With r2SCAN, we obtain for Mg→Rh substitution (Mg in place of Rh) at the Σ3 (112)[1-10] symmetric tilt GB in CsCl-structure RhAl (solute at the Rh site with the most free volume, 1 atom per 0.87 nm²) (remark: not checked against measurements) an E_seg vs. substitutional solute in bulk RhAl (E_seg < 0: segregation favored) of -0.47 eV.